Calculated properties

We ran SevenNet-l3i5 (machine-learned potential) on the orthorhombic As1 Ni1 Ti1 (100) surface (Pnma) (film 12.3 angstroms in thickness) and found that its surface energy σ is 1.50 J/m2.
When a S dopant on an O site (S(O)) (site 2 of 2) in scandium aluminate perovskite (1 in every 24 substituted) is calculated with DFT (PBEsol) (remark: doubtful: the cell isn't fully relaxed), the calculated width of the largest electronic gap close to EF is 3.954 eV and the calculated electronic gap between occupied and empty levels is 3.954 eV.
When hexagonal Ga2 Ni3 Y1 (P6/mmm) is calculated with DFT (r2SCAN), the DOS within ~0.4 eV of EF is 0.520 states/eV per atom.
As measured, BaTiO3 (P4mm) has a band gap of 3.2 eV (undoped). When Hf substituting for Ti in tetragonal BaTiO3 (P4mm) (1 in 8) is calculated with hybrid DFT (HSE06), the calculated width of the largest electronic gap close to EF is 3.481 eV and the calculated electronic gap between occupied and empty levels is 3.481 eV.
We ran DFT (PBEsol) on the tetragonal Cd1 Mg1 S1 Se1 (110) surface (P4/mmm) (film 16.3 angstroms in thickness) and found that its DOS within ~0.2 eV of EF is 0.092 states/eV per atom.
When Mg2Zn3Se4Te (R3m) is calculated with SevenNet-l3i5 (machine-learned potential), the polycrystalline shear modulus in the Voigt-Reuss-Hill approximation is 17.71 GPa, the modulus of elasticity (Hill average) is 47.17 GPa, the elastic constant C11 is 74.68 GPa, the elastic constant C12 is 34.13 GPa, the elastic constant C13 is 29.60 GPa and the elastic constant C33 is 83.62 GPa.
We ran DFT (PBEsol) on an Ag dopant on a Cu site (Ag(Cu)) in rhombohedral Cu1 Rh3 Y2 (R-3m) (1 in every 4 substituted) and found that its substitution energy E_sub is 0.51 eV.
When the tetragonal Ag1 Cu2 Mg1 (100) surface (I-4m2) (film 9.6 angstroms in thickness) is calculated with DFT-LDA (remark: doubtful: it includes the strain energy of another functional's geometry), the surface energy σ is 1.44 J/m2.
When the rhombohedral Mg1 S2 Sc1 (11-20) surface (R-3m) (film 5.4 angstroms in thickness) is calculated with r²SCAN+rVV10, the DOS within ~0.2 eV of EF is 0.559 states/eV per atom.
We ran r²SCAN+rVV10 on a neutral Ni vacancy (V(Ni)) in trigonal Ni2 P2 Sc1 (P-3m1) (30-atom simulation cell, with respect to the elemental phases) and found that its defect formation enthalpy ΔHf is 1.71 eV.
We ran hybrid DFT (HSE06) on rhombohedral Br6 Li1 Na1 Sn2 (R3) and found that its calculated width of the largest electronic gap close to EF is 3.014 eV and its calculated electronic gap between occupied and empty levels is 3.014 eV.
When the hexagonal Al3 Ca2 Pd1 (10-10) surface (P6_3/mmc) (film 4.8 angstroms in thickness) is calculated with DFT (r2SCAN), the surface energy σ is 0.91 J/m2.
When tetragonal Co1 Fe3 Pt4 (P4/mmm) is calculated with HISS, the DOS within ~0.2 eV of EF is 0.363 states/eV per atom, the degree of spin polarisation around EF is -41.50 % and the maximum atom-resolved spin moment is 3.475 μB.
When the tetragonal Co3 Mo1 Ti4 (110) surface (P4/mmm) (film 10.7 angstroms in thickness) is calculated with r²SCAN+rVV10, the surface energy σ is 2.39 J/m2.
We ran hybrid DFT (HSE06) on the tetragonal Ge3 Mo1 Nb4 (101) surface (I4/mcm) (film 6.8 angstroms in thickness) and found that its WF is 3.99 eV.
We ran DFT (r2SCAN) on NaRhSe2 (R-3m) and found that its cell volume per atom is 20.3 Å³/atom.
When the orthorhombic N3 Nb1 Zr3 (001) surface (Cmcm) (film 4.6 angstroms in thickness) is calculated with hybrid DFT (HSE06) (remark: doubtful: it includes the strain energy of another functional's geometry), the surface energy σ is 1.66 J/m2.
We ran DFT (r2SCAN) on a Co dopant on an Ir site (Co(Ir)) in cubic Ir3 Nb1 (Pm-3m) (with 8.33% cobalt) and found that its DOS within ~0.4 eV of EF is 0.404 states/eV per atom.
We ran DFT (r2SCAN) on a C dopant on a N site (C(N)) (site 4 of 6) in monoclinic N6 Ti1 V1 W4 (Pm) (1 in every 12 substituted) and found that its unit-cell parameter a is 5.700 Å, its cell parameter along the b axis is 2.797 Å, its c-axis lattice parameter is 7.532 Å, its average of the 6 shortest interatomic distances from the doping site is 2.161 Å and its volumetric strain based on volume per atom is 0.287 %.
When the rhombohedral Co1 Cu1 Pt2 (11-20) surface (R-3m) (film 13.4 angstroms in thickness) is calculated with DFT (PBEsol), the magnetization M is 0.59 μB per atom.
We ran HLE17 on a neutral native Pb interstitial (Pb(i)) in monoclinic F6 Ge2 Pb1 (C2/m) (calculated in a cell of 36 atoms) and found that its calculated width of the largest electronic gap close to EF is 2.058 eV and its calculated electronic gap between occupied and empty levels is 0.853 eV.
We ran DFT (r2SCAN) on a neutral Mo vacancy (V(Mo)) (next to 5 Al and 9 Mo) in tetragonal Al3 Mo4 (I4/mmm) (calculated in a cell of 35 atoms) and found that its mean radial shift ⟨Δr⟩ of the defect's first neighbours (negative if inward) is -0.031 Å and its maximum host-atom displacement Δr_max is 0.140 Å.
We ran DFT-LDA on a two-dimensional crystal of monoclinic I6 Lu1 Sb1 (C2) (layer count 1) and found that its electron affinity χ is 3.76 eV.
We ran DFT (r2SCAN) on triclinic Al2 O3 S3 Si2 (P1) (remark: doubtful) and found that its electron effective mass is 0.55 m₀.